Simulation summary

We ran r²SCAN on IrInGe (space group P4/nmm) and found that its ratio of absorption cross-section to particle volume for a small sphere suspended in water at wavelengths of 400 to 700 nm is 22 μm²/μm³ and its ratio of absorption cross-section to particle volume for a small sphere suspended in water at wavelengths of 700 to 1350 nm is 4.5 μm²/μm³. When Au2Ga (space group Cmc21, No. 36) is calculated with r²SCAN, the ratio of absorption cross-section to particle volume for a small sphere suspended in water at wavelengths of 400 to 700 nm is 11 μm²/μm³ and the ratio of absorption cross-section to particle volume for a small sphere suspended in water at wavelengths of 700 to 1350 nm is 2.3 μm²/μm³.